First-principles data

Bis(ethylcyclopentadienyl)ruthenium adsorbed on a full inhibitor layer of HCOOH (bound by HCOOH + OH* → CHO2* + H2O; 1.4 per nm²), less one molecule per cell, on model SiOCH: methylated a-SiO2, 2.8 Si-CH3 nm⁻², 1.4 OH nm⁻² (supercell area of 1.45 nm²) was studied in transition-state theory on r2SCAN+rVV10 (remark: not checked against measurements; one patch of a glass that a learned potential made; the slab may have a lower form; with estimated vibrations), where its Arrhenius activation energy of molecular desorption at 250 °C equals 0.55 eV, its log10(ν_des / s⁻¹) for desorption of the intact molecule at 250 °C equals 18.2, its log10(k_des/s⁻¹) for molecular desorption at 150 °C equals 11.7 and its log10(k_des/s⁻¹) for molecular desorption at 250 °C equals 13.0.